DFT results

[r²SCAN on HSE06 geometries] Si, Sb–vacancy pair, charge 0, spin 1/2, about Cs symmetry, nucleus: Si with 4 Si at 2.34 to 2.38 Å, 5.92 Å from the atom with the most spin, mean of 2 alike (remark: the ground state is unsure): ∫(ρ↑ − ρ↓) dV over the atom's Voronoi cell = 0.020 electrons